First-principles data

CH3CH2OH adsorbed on Ru(0001) precovered with 1.3 cod per nm² (1.59 nm² cell, cod: 1,5-cyclooctadiene) was studied in optB88-vdW//rev-vdW-DF2 (remark: the same calculation in rev-vdW-DF2 missed its lab check on clean surfaces), where its adsorption energy ΔE_ads (exothermic negative) equals -0.77 eV.